Simulation summary

interstitial H near the Si(111)/SiO2 interface, 5.2 Å into the amorphous SiO2 from interface 1, bonded to 1 H at charge +1, bonded to 1 H at charge -1
functional: HSE06
remark: one site in one model; shallow levels aren't counted; its rebonding leaves an atom further out short of a bond; the defect moves or rebonds away from this site
stable defect charge at E_F − E_V = 0, with E_V that of Si: 1 e
stable charge q with the Fermi energy at the bottom of the Si conduction band: -1 e

interstitial N near the interface of HfO2/SiO2 on Si(001) (model 2), 0.3 Å into the amorphous SiO2 from interface 3, the second interface of SiO2 with HfO2, bonded to 1 Hf + 1 O + 1 Si at charge 0, bonded to 1 O + 2 Si at charge -1
functional: HISS
remark: one site in one model; shallow levels aren't counted; its depth differs with its charge
stable defect charge at E_F − E_V = 0, with E_V that of Si: 0.00 e
stable charge q with the Fermi energy at the bottom of the Si conduction band: -1 e

O vacancy near the interface of a Hf0.5Zr0.5O2 and SiO2 bilayer on Si(001), Hf0.5Zr0.5O2 outermost, 1.7 Å into the amorphous Hf0.5Zr0.5O2 from interface 2, the first interface of SiO2 with Hf0.5Zr0.5O2, at a site bonded to 3 Hf
functional: r2SCAN
remark: one site in one model; shallow levels aren't counted; a lower structure may be missing
stable defect charge at E_F − E_V = 0, with E_V that of Si: 2 e
stable charge q with the Fermi energy at the bottom of the Si conduction band: 0.00 e